Q: What does PBEsol give for GeNi(010) surface (Pmmn, orthorhombic) (6.7 Å thick)?
A: The electronic density of states near the Fermi level (within about 0.2 eV) is 0.388 states/eV per atom.

Task: estimate the PBEsol result for F2Fe (P4_2/mnm, tetragonal) (remark: not the ground state).
Answer: lattice parameter along the a axis 5.012 Å, lattice constant c 2.789 Å, calculated density 4.450 g/cm3, mean nearest-neighbour distance 2.011 Å and minimum distance between any two atoms 2.011 Å
When it is measured, a = 4.679, c = 3.304 Å (rutile) and the density is 4.28 g/cm³ (rutile).

Task: estimate the optB88-vdW result for HfO8Ta2W (P-1, triclinic).
Answer: electronic density of states near the Fermi level (within about 0.4 eV) 0.518 states/eV per atom

Q: What does PBE give for Cd3S2Se (P3m1, trigonal)?
A: The lattice parameter along the a axis is 4.244 Å, the lattice constant c is 10.41 Å, the calculated density is 4.912 g/cm3, the mean nearest-neighbour distance is 2.578 Å and the minimum distance between any two atoms is 2.558 Å.

Q: What does PET-OMat-S (machine-learned potential) give for MoTaW(110) surface (Fmm2, orthorhombic) (5.3 Å thick)?
A: The E_surf is 2.99 J/m^2.

Q: What does PBEsol give for CGe2Si2Sn(100) surface (I-4m2, tetragonal) (5.5 Å thick)?
A: The mean nearest-neighbour distance is 2.229 Å, the slab thickness d between the centres of the outermost atoms is 4.972 Å and the minimum distance between any two atoms is 1.865 Å.

Q: What does PBE+D3(BJ) give for a neutral sulfur self-interstitial (S_i) in 1T-NbS2 (P-3m1, trigonal) (biaxially strained by +1% in the (0001) plane, supercell of 27 atoms, niobium-rich)?
A: The energy of formation is 3.99 eV.

Task: estimate the LAK result for SnGe2SeTe2 (P3m1).
Answer: harmonic mean of the directional hole effective masses 0.187 mₑ

Task: estimate the MACE-MPA-0 (machine-learned potential) result for LaPd2Zn (P63/mmc).
Answer: modulus of rigidity (Hill average) 28.93 GPa, E_VRH 76.90 GPa, c11 123.6 GPa, c12 62.39 GPa, c13 50.68 GPa and c33 105.2 GPa

Q: What does PBE give for ordered Na4Li2MnBr0.5Cl7.5 (P-4m2, tetragonal)?
A: The maximum local spin moment is 4.373 μ_B.

Q: What does MACE-MPA-0 (machine-learned potential) give for ordered Hf0.5Ti0.5O2(010) surface (P2_1/m, monoclinic) (5.8 Å thick) (remark: doubtful)?
A: The E_surf is 0.39 J/m^2.

Task: estimate the PET-OMAD-S (machine-learned potential) result for In2GaAsP2 (P4mm).
Answer: atomic volume 20.7 Å³ per atom

Task: estimate the PBE result for a nitrogen-for-oxygen substitution (NO) in ordered BaZr0.5Ti0.5O3 (Fm-3m, cubic) (doped with 16.7% nitrogen).
Answer: lattice parameter along the a axis 8.319 Å, average distance from the dopant site to its 2 nearest neighbors 2.126 Å and relative variation of the volume per atom 2.115 %

Task: estimate the PBEsol result for face-centered cubic Pt(001) surface (11.7 Å thick).
Answer: electronic density of states near the Fermi level (within about 0.2 eV) 1.806 states/eV per atom

Task: estimate the PBEsol result for CNZr2(10-10) surface (R-3m, rhombohedral) (4.7 Å thick).
Answer: E_surf 3.44 J/m^2

Task: estimate the AM05 result for NiSiV(110) surface (F-43m, cubic) (5.7 Å thick).
Answer: work function Φ 4.36 eV

Task: estimate the PBE result for alpha-Co(10-10) surface (8.6 Å thick).
Answer: mean nearest-neighbour distance 2.439 Å, slab thickness d between the centres of the outermost atoms 7.019 Å and minimum distance between any two atoms 2.421 Å

Task: estimate the HSE06@PBE result for Al5GaIn3N9 (P31m, trigonal) (intermediate pair).
Answer: theoretical largest energy gap near the Fermi level 1.601 eV and theoretical energy gap between occupied and unoccupied states 1.601 eV

Q: What does HSE06@PBE give for GaSe (C2/m, monoclinic)?
A: The theoretical smallest direct gap is 2.129 eV.
Experiment gives GaSe (phase not stated) a smallest direct gap of 2.11 eV (77 K, at zone centre, electroreflectance).

Task: estimate the revPBE result for Ge(0001) surface (P6_3/mmc, hexagonal) (12.4 Å thick) (remark: doubtful: it includes the strain energy of another functional's geometry).
Answer: E_surf 0.29 J/m^2
Experimentally, Ge (Fd-3m) has a surface energy of 1.06 J/m² ({111} implied).

Task: estimate the rev-vdW-DF2 result for a sulfur-for-bromine substitution (SBr) (site 2 of 2) in BrCsF4 (C2/m, monoclinic) (site fraction 1/4).
Answer: total spin moment m_s of the cell 1 μ_B and maximum local spin moment 0.420 μ_B

Task: estimate the PBEsol result for HfWO5 (Pmma).
Answer: lattice parameter along the a axis 7.365 Å, length of lattice vector b 3.822 Å and lattice constant c 6.212 Å

Q: What does SevenNet-0 (machine-learned potential) give for Bi substituting for Te (next to 1 Mo and 2 W) in W3MoSe4Te4 (Pmm2) (1 in 8) (remark: doubtful: it includes the strain energy of another functional's geometry)?
A: The substitution energy is 0.92 eV.

Q: What does RPBE give for MoNW (P2/m, monoclinic)?
A: The electronic density of states near the Fermi level (within about 0.2 eV) is 0.559 states/eV per atom.